Simulation summary

PBEsol ΔSCF on r2SCAN+rVV10 geometries gives a Xe atom (no bond to the surface) of reacted XeF2 (split into Xe (with no bond to the surface), F (on Si) and HF (with H from the slab, with no bond to the surface)) on hydrogen-passivated Si(111) surface with one H per outermost Si atom (coverage 0.87 per nm²) (remark: its lab check passed, but had no case like this; other products may be lower) a Xe 3d5/2 core ionization energy (relative to the vacuum level of the surface with no adsorbate, calibrated using one experimental peak) of 675.12 eV.